{"compound": "PtNiSi2", "space_group": "Cc, #9", "method": "PET-OMat-S (machine-learned potential)", "energy relative to the Pmc21 order [meV/atom]": 4.223}
{"compound": "PbSnS2", "space_group": "Pmn21", "method": "rev-vdW-DF2", "energy relative to the Pmc21 order [meV/atom]": 8.776}
{"compound": "InGaAsP", "space_group": "Pm, #6", "method": "GGA-PBE", "energy relative to the Pmc21 order [meV/atom]": 13.06}
{"compound": "ordered Sn0.5Ge0.5Se", "space_group": "Cm, #8", "method": "GGA-PBE", "remark": "doubtful: it includes the strain energy of another functional's geometry", "energy relative to the Pmc21 order [meV/atom]": 0.055}
{"compound": "ordered CdS0.5Se0.5", "space_group": "P3m1, #156", "method": "Stillinger-Weber (force field)", "energy relative to the Pmc21 order [meV/atom]": 3.191}